Simulation summary

Zr(NMe2)4 adsorbed on hydroxylated monoclinic HfO2(-111), with 2.3 terminal OH, 2.3 bridging OH and 2.3 H2O per nm², coverage 0.76 per nm², reacted: ZrC8H26N4 (with H2 from the surface, on O); RPBE-D3//r²SCAN+rVV10 (remark: not checked against measurements; other products may be lower); adsorption energy with surface reaction, referenced to the gas-phase molecule (exothermic negative) -2.00 eV
Si(nPr)Cl3 adsorbed on bare W(110), coverage 0.88 per nm², reacted: split into SiC3H7 (on W) and 3 × Cl (on W), 3 Si-Cl bonds opened; rev-vdW-DF2 (remark: the same calculation in r2SCAN+rVV10 missed its lab check; other products may be lower); adsorption energy with surface reaction, referenced to the gas-phase molecule (exothermic negative) -5.18 eV
SiHMe3 adsorbed on fluorinated β-Ga2O3(010), with 2.9 terminal F and 8.7 bridging F per nm², coverage 0.73 per nm², reacted: split into SiC3H9 (on F) and H (on Ga), 1 Si-H bond opened; rev-vdW-DF2//r²SCAN+rVV10 (remark: not checked against measurements; the surface is metastable, as it has a lower form; other products may be lower); adsorption energy with surface reaction, referenced to the gas-phase molecule (exothermic negative) -1.81 eV
trimethyl(pyrrolidino)silane adsorbed on hydroxylated anatase TiO2(001), with 4.7 terminal OH per nm², coverage 0.78 per nm², reacted: SiC7H18N (with H from the surface, unbound); ωB97M-V//r²SCAN+rVV10 (remark: not checked against measurements; the real surface's reconstruction is left out; other products may be lower); adsorption energy with surface reaction, referenced to the gas-phase molecule (exothermic negative) -1.41 eV
Mo(C$_6$H$_6$)$_2$ on clean Cu$_2$O(111), coverage 0.81 per nm², reacted: split into MoC6H6O (with O from the surface, on O) and C6H6 (on Cu), 6 Mo-C bonds opened; r²SCAN+rVV10 (remark: not checked against measurements; other products may be lower); adsorption energy with surface reaction, referenced to the gas-phase molecule (exothermic negative) -2.91 eV
AlMe2Cl adsorbed on hydroxylated wurtzite ZnO(0001), with 5.6 bridging OH per nm², coverage 0.92 per nm², reacted: split into AlC2H6 (on O) and Cl (on Zn), 1 Al-Cl bond opened; r²SCAN+rVV10 (remark: not checked against measurements; the slab has an unscreened polarization field; counts from the monomer, though the vapour can be largely dimers; other products may be lower); adsorption energy with surface reaction, referenced to the gas-phase molecule (exothermic negative) -3.97 eV
O3 adsorbed on bare bixbyite In2O3(111), coverage 0.56 per nm², reacted: split into O2 (on In) and O (on In and O), 1 O-O bond opened; HSE06-D3//r²SCAN+rVV10 (remark: other products may be lower); adsorption energy with surface reaction, referenced to the gas-phase molecule (exothermic negative) -1.41 eV
Al(NMe2)3 adsorbed on α-quartz SiO2(0001) with 9.7 geminal silanols per nm², coverage 0.70 per nm², reacted: AlC6H20N3 (with H2 from the surface, on O); RPBE-D3//r²SCAN+rVV10 (remark: the same calculation in r2SCAN+rVV10 missed its lab check; counts from the monomer, though the vapour can be largely dimers; other products may be lower); adsorption energy with surface reaction, referenced to the gas-phase molecule (exothermic negative) -2.27 eV
SiH3(NMe2) adsorbed on Ge(100)-(2×1), with one OH and one H on each dimer, and every OH on the same side of the row, coverage 0.78 per nm², reacted: SiC2H10NO (with OH from the surface, on Ge); HSE06-D3//r²SCAN+rVV10 (remark: not checked against measurements; other products may be lower); adsorption energy with surface reaction, referenced to the gas-phase molecule (exothermic negative) -0.95 eV
ZrCp(NMe2)3 adsorbed on amorphous Al2O3 with 7.2 OH per nm², coverage 0.45 per nm², reacted: ZrC11H24N3 (with H from the surface, on O); HSE06-D3//r²SCAN+rVV10 (remark: not checked against measurements; one small patch, and a learned potential made the glass; the surface is metastable, as it has a lower form; other products may be lower); adsorption energy with surface reaction, referenced to the gas-phase molecule (exothermic negative) -2.45 eV
SiH3(NEt2) adsorbed on Ir(111), with a quarter layer of O in fcc hollows (2×2), coverage 0.98 per nm², reacted: split into SiC4H11N (on Ir and O), OH (with O from the surface, unbound) and H (on Ir), 2 Si-H bonds opened; vdW-DF2 (remark: not checked against measurements; other products may be lower); adsorption energy with surface reaction, referenced to the gas-phase molecule (exothermic negative) -2.91 eV
HI on unpassivated, bare Mo(110), coverage 0.89 per nm², reacted: split into I (on Mo) and H (on Mo), 1 I-H bond opened; vdW-DF2 (remark: the same calculation in r2SCAN+rVV10 missed its lab check; other products may be lower); adsorption energy with surface reaction, referenced to the gas-phase molecule (exothermic negative) -2.75 eV
O$_2$ on a Si$_{0.5}$Ge$_{0.5}$(100) slab with Si-bound OH and Ge-bound H on each dimer, on alternating sides of the row, coverage 0.82 per nm², reacted: 2 of its O on 1 Si, inserted into a surface bond, and in the surface 1 Si-Si bond opened; rev-vdW-DF2//r²SCAN+rVV10 (remark: not checked against measurements; one random arrangement of the alloy; other products may be lower); adsorption energy with surface reaction, referenced to the gas-phase molecule (exothermic negative) -2.45 eV
HCOOH adsorbed on hydroxylated monoclinic ZrO2(-111), with 4.5 bridging OH per nm², coverage 0.75 per nm², reacted: split into CHO2 (on Zr) and H (on O), 1 O-H bond opened; RPBE-D3//r²SCAN+rVV10 (remark: not checked against measurements; other products may be lower); adsorption energy with surface reaction, referenced to the gas-phase molecule (exothermic negative) -1.83 eV
MoCl$_5$ on an unpassivated Si(100) wafer surface, p(2×2) with buckled dimers, coverage 0.85 per nm², reacted: split into MoCl3 (on Si) and 2 × Cl (on Si), 2 Mo-Cl bonds opened; HSE06-D3//r²SCAN+rVV10 (remark: the same calculation in r2SCAN+rVV10 missed its lab check; other products may be lower); adsorption energy with surface reaction, referenced to the gas-phase molecule (exothermic negative) -5.95 eV
CO adsorbed on β-Si3N4(0001) with 6.0 NH2 and 6.0 NH per nm², coverage 0.67 per nm², reacted: CH2NO (with NH2 from the surface, on Si); ωB97M-V//r²SCAN+rVV10 (remark: not checked against measurements; other products may be lower); adsorption energy with surface reaction, referenced to the gas-phase molecule (exothermic negative) 0.12 eV